First-principles data

Crystal & Symmetry & Functional & Growth of the moments for 1% more volume [%] \\
\hline
CuRu2O6 & P42/mnm & DFT (r2SCAN) & 2.91 \\
orthorhombic Cr2MnB3 & No. 63 & DFT (r2SCAN) & 3.14 \\